First-principles data

Crystal, Space group, System, Method, Result
Te2Se, R3m, "(0001) biaxial strain, ε_∥ = +2.4%, ε_⊥ = 0", rev-vdW-DF2, "energy relative to the unstrained cell 8.414 meV/atom; mean in-plane stress, positive in tension 1.801 GPa"
Hf3Ta2SbN6, P3m1, fixed Hf3Ta2WN6 cell, GGA-PBEsol, mean distance to the nearest neighbour 2.159 Å; mean distance from the Sb site to its 6 nearest neighbours 2.493 Å
tantalum titanium nitride (TaTiN), P4/nmm, -, r²SCAN, formation energy -0.91 eV/atom
CsRbAg6Te4, C2/m, "+1.6% uniaxial strain along [001], other dimensions held", GGA-PBEsol, "energy relative to the unstrained cell 0.812 meV/atom; uniaxial stress, positive in tension 0.441 GPa"
Pb2CdSnSe2S2, Pm, +1.6% biaxial strain in the (100) plane, r²SCAN, volume 26.3 Å³/atom
intermetallic Ni2CuIn2, P3m1, -, r²SCAN, density of states within about 0.2 eV of the Fermi level 0.547 states/eV per atom
Cs2SnCl5Br, I4mm, -, DD-RSH-CAM, calculated band gap 5.29 eV
Sc2CoRh3Sn2, Fmmm, -1.5% uniaxial strain along [100], r²SCAN, "density of states within about 0.2 eV of the Fermi level 0.662 states/eV per atom; energy relative to the unstrained cell 1.240 meV/atom; uniaxial stress, positive in tension -1.337 GPa"